DFT results

With WC, we obtain for the (110) surface of Ru2RhAl3 in P4/mmm (6.3 Å film) a N(E) within ~0.2 eV of E_F of 0.803 states/eV per atom.
Calculations on tetragonal In2SbTe(110) surface in P4/mmm, No. 123 (t_film = 12.2 Å) with r2SCAN yield a N(E) within ~0.2 eV of E_F of 0.308 states/eV per atom.